Simulation summary

We ran HSE06 hybrid DFT on a F(O)-H(i) pair in orthorhombic hafnium oxide (HfO2) [Pca21] (charge -1, spin 1/2, on the O site with 3 Hf at a mean 2.10 Å, about C1 symmetry, nucleus: Hf with 7 O at 2.03 to 2.26 Å, 5.88 Å from the atom with the most spin) (remark: hardly checked against measurements for such a metal; this charge is never the stable one; the electron may be partly the host's own; the orbital term is left out, and may be large; the isotropic part lacks core polarization) and found that its smallest-magnitude principal value of the ¹⁷⁷Hf hyperfine tensor is 22.5 MHz, its ¹⁷⁷Hf principal hyperfine coupling constant (middle by magnitude) is 23.2 MHz and its largest-magnitude principal value of the ¹⁷⁷Hf hyperfine tensor is 24.2 MHz.
When the band of the rock of CH3 bonded to C (mixed with the C-C stretch of CH3 bonded to C; the 3rd highest in wavenumber of 5 such; 6 modes per cell) at the reacting site after the step O-H* + Hf(OiPr)4 → O-Hf(OiPr)3* + iPrOH on α-cristobalite SiO2(101) with a single-silanol density of 4.9 nm⁻² (1.6 nm² cell) is calculated with r²SCAN+rVV10 (remark: such values missed their lab check in r2SCAN+rVV10; the product may have lower forms), the minimum harmonic wavenumber among the band's modes is 920 cm⁻¹ and the max. harmonic freq. in the band is 937 cm⁻¹.